## TlPbPS4 (Pnma, No. 62)
BSE on r2SCAN results
linear dichroism in S K-edge XAS: 0.26 Mb
Bethe-Salpeter exciton binding energy E_b of the first S 1s absorption peak: -0.8 eV

## MgSc4S7 (Cm, No. 8)
BSE on r2SCAN results
linear dichroism in S K-edge XAS: 0.14 Mb
Bethe-Salpeter exciton binding energy E_b of the first S 1s absorption peak: -1.7 eV